When a sheet of Nb3SnS8 is calculated with GGA-PBEsol, the electronic density of states near the Fermi level (within about 0.2 eV) is 0.493 states/eV per atom.
We ran GGA-PBE on tetragonal ordered Ni3Ge0.5Si0.5 (P4/mmm) ((001) in-plane biaxial strain of -3.6%) (remark: doubtful) and found that its electronic density of states near the Fermi level (within about 0.2 eV) is 0.405 states/eV per atom.
We ran optB88-vdW on trigonal NbMoSe3Te (P3m1) ((0001) in-plane biaxial strain of +2%) and found that its electronic density of states near the Fermi level (within about 0.2 eV) is 0.566 states/eV per atom, its elastic strain energy is 9.503 meV atom⁻¹ and its direction-averaged in-plane stress σip (positive for tension) is 3.296 GPa.
When tetragonal RuCoAl2 (P4/mmm) is calculated with r²SCAN, the electronic density of states near the Fermi level (within about 0.2 eV) is 0.455 states/eV per atom and the Fermi velocity averaged over the Fermi surface is 4.784 10⁵ m/s.
We ran GGA-PBEsol on cubic Pt3In (Pm-3m) (constrained to the Cd3In lattice) and found that its electronic density of states near the Fermi level (within about 0.2 eV) is 1.278 states/eV per atom and its Fermi velocity averaged over the Fermi surface is 2.359 10⁵ m/s.
We ran GGA-PBEsol on Sc4RuZnGa2 (R-3m) (-0.75% uniaxial strain along [0001]) and found that its electronic density of states near the Fermi level (within about 0.2 eV) is 0.477 states/eV per atom, its elastic strain energy is 0.699 meV atom⁻¹ and its stress along the uniaxial loading direction (positive for tension) is -1.522 GPa.
When trigonal CoIr2 (P-3m1) (ε_biax = +3% in the (0001) plane, all other strains zero) is calculated with GGA-PBEsol, the electronic density of states near the Fermi level (within about 0.2 eV) is 1.158 states/eV per atom, the Fermi velocity averaged over the Fermi surface is 4.233 10⁵ m/s, the spin polarization near EF is -21.17 %, the maximum local spin moment is 1.690 μB, the elastic strain energy is 54.58 meV atom⁻¹ and the direction-averaged in-plane stress σip (positive for tension) is 21.01 GPa.
When cubic Lu2AgTl (Fm-3m) is calculated with rev-vdW-DF2, the electronic density of states near the Fermi level (within about 0.2 eV) is 0.723 states/eV per atom and the Fermi velocity averaged over the Fermi surface is 2.776 10⁵ m/s.
We ran GGA-PBE on hexagonal Lu2Sc2Si3 (P-6m2) and found that its electronic density of states near the Fermi level (within about 0.2 eV) is 0.753 states/eV per atom.
We ran GGA-PBEsol on monoclinic Ge3C (C2/m) ((010) in-plane biaxial strain of +2%) and found that its electronic density of states near the Fermi level (within about 0.2 eV) is 0.072 states/eV per atom.
We ran GGA-PBEsol on hexagonal AlZn (P-6m2) and found that its electronic density of states near the Fermi level (within about 0.2 eV) is 0.340 states/eV per atom.
When Pt3NiAl4 (R3) (-0.5% biaxial strain in the (0001) plane) is calculated with rev-vdW-DF2, the electronic density of states near the Fermi level (within about 0.2 eV) is 0.184 states/eV per atom.